DFT results

C22H30N12NiO8 [P-1]
functional: r2SCAN+rVV10
energy separation between the spin-up and spin-down valence band maxima: 0.56 eV
width of the fully spin-polarized energy window above the CBM: 0.02 eV

Ru1 Y1 [P63/mmc]
functional: r2SCAN
electric field gradient V_zz at Y: 6.93 ×10²¹ V/m²
η of the EFG at Y: 0.00
electric field gradient V_zz at Ru: 9.97 ×10²¹ V/m²
η of the EFG at Ru: 0.00
Ru quadrupolar coupling constant C_Q (absolute value): 111 MHz
highest-frequency Ru NQR line: 33.3 MHz

P1 Ru2 W1 [P4/mmm]
functional: r2SCAN
average volume per atom: 13 Å³/atom

Ge3 S2 Se1 Y6 [C2/m]
functional: r2SCAN
plasma frequency ω_p: 2.15 eV
RMS Fermi velocity: 5.26 ×10⁵ m/s
ρ_0λ product: 59.2 ×10⁻¹⁶ Ω m²
smallest principal plasma frequency: 1.90 eV
maximum Drude plasma frequency: 2.33 eV
resistivity–mean free path product along the best axis: 50.8 ×10⁻¹⁶ Ω m²

YMg2Au8 [C2/m]
functional: r2SCAN
remark: metallic, and in good metals electrons carry most of the heat
bulk modulus divided by modulus of rigidity: 4.09
longitudinal sound velocity: 3.26 km/s
transverse sound velocity: 1.40 km/s
average sound velocity: 1.58 km/s
Debye characteristic temperature: 179 K
lower limit of lattice thermal conductivity: 0.49 W/(m·K)

At6 Fr2 Ta1 [I4/mmm]
functional: r2SCAN+rVV10
Ta-projected spin moment magnitude from a calculation with spin-orbit coupling: 0.70 μB

O6 Se1 Sr3 [Cc]
functional: r2SCAN + spin-orbit coupling
r2SCAN+SOC band gap: 3.24 eV

Co3 Ir1 [I4/mmm]
functional: r2SCAN
E_form: 0.0 eV/atom

Fe2 Ge1 Mn2 Si1 Ti2 [P-4m2]
functional: r2SCAN
real permittivity ε′ at 633 nm: 5.0
imaginary permittivity ε″ at 633 nm: 24

Ag5 Br2 F5 [P-1]
functional: HSE06
largest sphere-integrated Ag moment magnitude: 0.37 μB
largest sphere-integrated F moment magnitude: 0.15 μB

Cu1 La1 S3 Sr1 [Cmcm]
functional: r2SCAN
La quadrupolar coupling constant C_Q (absolute value): 23.9 MHz
highest-frequency La NQR line: 5.11 MHz
electric field gradient V_zz at Cu: -1.49 ×10²¹ V/m²
η of the EFG at Cu: 0.40
Cu quadrupolar coupling constant C_Q (absolute value): 7.93 MHz
highest-frequency Cu NQR line: 4.07 MHz

Al1 Co1 Ga1 Ir1 [P4mm]
functional: r2SCAN
electric field gradient V_zz at Co: -0.72 ×10²¹ V/m²
η of the EFG at Co: 0.00
Co quadrupolar coupling constant C_Q (absolute value): 7.27 MHz
highest-frequency Co NQR line: 1.56 MHz
electric field gradient V_zz at Ga: -1.04 ×10²¹ V/m²
η of the EFG at Ga: 0.00

N3 Nb2 Sc4 Sn3 [C2/c]
functional: r2SCAN
minimum Sc–N interatomic distance: 2.19 angstrom
minimum Nb–N interatomic distance: 2.21 angstrom
minimum Sc–Sn interatomic distance: 3.02 angstrom

AlW4Se8 [F-43m]
functional: r2SCAN shifted to the HSE06 gap
α at 589 nm (direct transitions only): 9.7 per μm
maximum theoretical PV efficiency for a 0.5-micrometer-thick absorber (direct absorption only): 16.6 %

Ni1 Pt1 Y2 [Pmn21]
functional: r2SCAN
free-carrier plasma energy without interband screening: 3.62 eV
minimum principal-axis bare plasma energy ħω_p,min: 2.86 eV
energy of the lowest plasmon mode: 12.41 eV
negative of the ratio of the real to the imaginary part of the permittivity at 633 nm: 0.10
solar absorptance of an opaque sample: 41 %
visible transmittance T_vis at a film thickness of 10 nm: 25 %

Au2 Ge4 Ti1 Zr1 [P4mm]
functional: r2SCAN
shortest Au–Au distance: 2.74 angstrom
minimum Au–Ge interatomic distance: 2.74 angstrom
shortest Ge–Ge distance: 2.74 angstrom
minimum Ti–Ge interatomic distance: 2.79 angstrom
minimum Zr–Ge interatomic distance: 2.81 angstrom